DFT results

[HSE06] wurtzite aluminum nitride, Al-site Ti paired with Al-site Ge, charge +1, spin 1/2, about Cs symmetry, nucleus: N with 3 Al at 1.85 to 1.89 Å and 1 Ti at 2.03 Å, 2.03 Å from the atom with the most spin: isotropic ¹⁴N hfcc = -1.92 MHz, ¹⁴N anisotropic hyperfine constant b (A∥ = a + 2b) = 1.48 MHz, ¹⁴N nuclear quadrupole coupling constant = 0.46 MHz, η = 0.81, Voronoi spin population of the atom = 0.031 electrons, local s-channel spin population (PAW-sphere projection) = -0.001 electrons
[r²SCAN on HSE06 geometries] h-boron nitride [P6_3/mmc, no. 194], N-site vacancy paired with B-site Al, at the measured lattice, charge 0, spin 1/2, about C2 symmetry, nucleus: N with 3 B at 1.43 to 1.47 Å, 1.43 Å from the atom with the most spin, mean of 2 alike (remark: in a test radical the isotropic part was over 25% off the all-electron value): isotropic ¹⁴N hfcc = 16.8 MHz, ¹⁴N anisotropic hyperfine constant b (A∥ = a + 2b) = 2.43 MHz